r2SCAN+rVV10 predicts that CaCeCuSe$_3$ [Cmcm] has a band center ε_4p − E$_{VBM}$ of occupied Se states of -3.42 eV.
r2SCAN gives La$_2$PH$_3$ [P$\bar{3}$m1] a band center ε_1s − E$_{VBM}$ of occupied H states of -2.87 eV.